Simulation summary

Crystal & Space group & Case & Method & Remark & Result \\
\hline
4H-silicon carbide & - & substitutional Mg impurity at the Si site adjacent to a substitutional B impurity at the Si site, 4H polytype, charge -1, spin 1, on the quasi-cubic site of Si and the quasi-cubic site of Si, about C1 symmetry, nucleus: Si with 4 C at 1.87 to 1.91 Å, 1.89 Å from the atom with the most spin & hybrid DFT (HSE06) & the ground state is unsure; the isotropic part lacks core polarization & ²⁹Si HFC A_xx (principal value of smallest magnitude) 14.1 MHz; intermediate-magnitude principal value of the ²⁹Si hyperfine tensor 15.3 MHz; largest-magnitude principal value of the ²⁹Si hyperfine tensor 16.0 MHz \\
C & Fd-3m & Pd on C's site, charge -2, spin 1, about C3v symmetry, nucleus: C with 3 C at 1.47 to 1.49 Å and 1 Pd at 1.88 Å, 1.88 Å from the atom with the most spin, mean of 3 alike & hybrid DFT (HSE06) & - & isotropic ¹³C hyperfine coupling constant 17.8 MHz; b(¹³C) (where A∥ = a + 2b) 15.7 MHz; site spin magnetisation (Voronoi-cell integration) 0.254 electrons; PAW-sphere s spin population of the atom 0.010 electrons; atomic p spin population ρ_p (PAW sphere) 0.165 electrons \\
hydroxylated monoclinic HfO2(-111), with 2.3 terminal OH and 2.3 bridging OH per nm² & - & surface Hf atom (bonded to 6 O, and to N of the adsorbate; 1.5 Å below the adsorbate-free surface's top heavy atom) beside the adsorbed product of the step O-H* + Ta(NMe2)5 → O-Ta(NMe2)4* + HNMe2, coverage 0.76 per nm² & PBEsol ΔSCF on r²SCAN+rVV10 geometries & its lab check passed, but had no case like this; the product may have lower forms; less sure for a transition metal in a compound & Hf 4f7/2 core-level shift with respect to the substrate line -0.01 eV \\
GeS2 (amorphous) & - & one Kr atom & transition-state theory on PBE0-D3(BJ) on r²SCAN+rVV10 geometries & not checked against measurements; a learned potential made the glass; uncertain by an order of magnitude or more; a real film may be far more permeable; in some cells what the saddle joins is unconfirmed, or the barrier is only a lower bound for its path & log10 of the permeation coefficient in mol/(m·s·Pa) (low-pressure limit, 25 °C, median of 5 cells) -23.3; log10 of the permeation coefficient in mol/(m·s·Pa) (low-pressure limit, 200 °C, median of 5 cells) -19.9; log10 of the permeation coefficient in mol/(m·s·Pa) (low-pressure limit, 400 °C, median of 5 cells) -18.2 \\
amorphous ternary oxide containing indium and zinc in a mole ratio of 1 to 2 & - & O atom (bonded to 1 In and 3 Zn; 3.19 Å from the defect) at an O vacancy holding one H (charge +1; as H on metal; the missing O was bonded to 5 Zn; nearest metals Zn at 1.9 Å, Zn at 2.0 Å, Zn at 2.1 Å, Zn at 2.4 Å and Zn at 2.5 Å) & DFT (r2SCAN) & not checked against measurements; a learned potential made the glass; without the cell's charged background, about 0.2 eV higher per unit of positive charge; with the core hole its sign may differ & initial-state contribution to the O 1s binding energy shift from the average over O atoms in the defect-free film -0.65 eV; initial-state O 1s core-level binding energy shift relative to the same atom in the defect-free structure -0.18 eV \\
pristine (0001) facet of hexagonal-phase La2O3 & - & C atom (in C4F3; bonded to 2 C, and to La of the surface) of reacted hexafluorobutadiene (split into 3 × F (on La) and C4F3 (on La and O)), adsorbed at a surface density of 0.83 × 10¹⁴ per cm² & r²SCAN ΔSCF on r²SCAN+rVV10 geometries & not checked against measurements; other products may be lower; a little less sure, as it converged slowly & C 1s core-level shift (CLS) vs. C bonded to 2 C and F in gas-phase C4F6 -5.00 eV; final-state (screening) part of the C 1s shift (relative to C bonded to 2 C and F in gaseous C4F6) -2.08 eV \\
α-cristobalite SiO2(101) with 4.9 single silanols per nm² & - & band of the antisymmetric C-H stretch of CH3 bonded to O (6 modes per cell) at the reacting site before the step O-Hf(OMe)3* → O-HfH(OMe)2* + H2C=O (earlier: Hf(OMe)4 monomer binds at O-H and loses OMe as MeOH), 1.6 nm² cell & r²SCAN+rVV10 & such values missed their lab check in r2SCAN+rVV10 & ν̃_harm of the band's lowest-wavenumber component 3053 cm-1; maximum harmonic wavenumber among the band's modes 3075 cm-1 \\
amorphous Ti45Al30N25 (a-Ti45Al30N25) & - & quenched from the melt & DFT-PBEsol & a learned potential made the glass & N–N distance of closest approach 2.50 Å; separation of the closest N–Al pair 1.90 Å; separation of the closest N–Ti pair 1.89 Å; Al–Al distance of closest approach 2.45 Å; separation of the closest Al–Ti pair 2.49 Å; Ti–Ti distance of closest approach 2.54 Å \\
amorphous oxide with a metal composition of In:Ga:Zn = 1:4:1 & - & interstitial H (charge +1) & DFT (r2SCAN) & not checked against measurements; a learned potential made the glass; without the cell's charged background, about 0.2 eV higher per unit of positive charge; with the core hole its sign may differ; some sites include a lasting rearrangement of the glass & initial-state O 1s core-electron binding energy shift (ΔCEBE) from the same atoms in the defect-free host, averaged over non-hydroxyl O within 4 Å of the defect, mean of 32 sites sampled 0.14 eV; lowest of 32 per-site averages of the initial-state O 1s XPS binding energy shift for non-hydroxyl oxygen within 4 Å of the defect, with respect to the same atoms in its absence 0.01 eV; maximum over 32 defect sites of the mean initial-state O 1s core-level binding-energy shift of non-hydroxyl O atoms within 4 Å of the defect, relative to the same atoms without the defect 0.22 eV \\
Al2SbAs & P-4m2 & B on Al's site, an ordered alloy & hybrid DFT (HSE06) & - & nearest-neighbour distance d_NN of B (neighbour: As), charge 0 2.20 Å; B displacement from the ideal lattice site, charge state 0 0.03 Å \\
amorphous Si2N2O with NH2, OH and NH surface densities of 1.7, 3.4 and 3.4 nm⁻², respectively & - & etch step (*NH)(*O)SiF2 + HF(g) → (*NH)SiF3 + *OH (HF breaking the Si-O back bond; once the site has reacted with 1 HF), the Si whose 1.62 Å bond is severed, initially bonded to F (1.58, 1.60 Å), O (1.62 Å) and N (1.68 Å), simulation cell of 1.18 nm² & r²SCAN+rVV10 & one patch of a glass that a learned potential made; one site of one small amorphous model; the surface is metastable, as it has a lower form & calculated E_gap (thin slab, incl. surface states, before reaction) 4.40 eV \\
amorphous ternary oxide containing gallium and zinc in a mole ratio of 1 to 2 & - & O atom (bonded to 1 Ga and 3 Zn; to 1 Ga and 2 Zn without the defect; 3.88 Å from the defect) at interstitial H (charge +1; as a hydroxyl; nearest metals Zn at 2.3 Å, Zn at 2.5 Å, Ga at 2.6 Å, Zn at 2.8 Å and Zn at 2.9 Å) & DFT (r2SCAN) & such values missed their lab check; a learned potential made the glass & ¹⁷O NMR quadrupolar coupling parameter C_Q -2.57 MHz; η_Q 0.25 \\